First-principles data

[ωB97M(2) with measured sublimation enthalpies and rev-vdW-DF2's formation energy of the solid] reaction Co(tmeda)Cl2(g) + 3/2 Si2H6(g) → CoSi2(s) + tmeda(g) + SiCl2(g) + 9/2 H2(g), tmeda: tetramethylethylenediamine (remark: the same calculation in ωB97M-V missed its lab check): ΔH(298 K) of reaction = -0.56 eV